1. ZnCdV2O7 (space group C2): PBEsol (remark: doubtful: the cell and its end members may not have kept one structure) Cd2V2O7–Zn2V2O7 mixing energy (C2/m endmembers as reference) 7.514 meV/atom